* CdZnS2 (P3m1), P3m1 order with 38% unlike pairs: SevenNet-0 (machine-learned potential) heat of formation -0.70 eV atom⁻¹
* CdZnSn2O6 (R3): SevenNet-l3i5 (machine-learned potential) heat of formation -1.46 eV atom⁻¹
* tetragonal Fe3 Mn2 Ni4 Pt1 (P4mm): DFT (LDA) (remark: doubtful: it includes the strain energy of another functional's geometry) heat of formation 0.11 eV atom⁻¹
* BiAlO3 (I4/mcm): DFT-PBE heat of formation -2.05 eV atom⁻¹
* Zn3Sn2Te5 (C2/m): PET-MAD-S 1.6 (machine-learned potential) heat of formation -0.24 eV atom⁻¹
* tetragonal Hf1 P1 Pt1 Si1 (P4/nmm): optB88-vdW (remark: doubtful: it includes the strain energy of another functional's geometry) heat of formation -0.55 eV atom⁻¹
* orthorhombic Ge1 Si1 Ti1 Zr1 (Pmm2): DFT-PBE (remark: doubtful: it includes the strain energy of another functional's geometry) heat of formation -0.50 eV atom⁻¹
* Ga6SbAs5 (P3m1): PBEsol+D3(BJ) (remark: doubtful: it includes the strain energy of another functional's geometry) heat of formation -0.21 eV atom⁻¹